Crystal; System; Method; Average length of the stretching bonds [Å]
(101)-oriented alpha-cristobalite SiO2 with 4.9 Q3 Si-OH surface sites per nm²; "band of the Si-O stretch of OH bonded to Si (mixed with the bend of OH bonded to Si; motion of the slab's own bonds; 6 modes per cell) at the reacting site before the step O-H* + HfCp(NMe2)3 → O-Hf(C5H5)(NMe2)2* + HNMe2, cell area 1.6 nm²"; rev-vdW-DF2; 1.645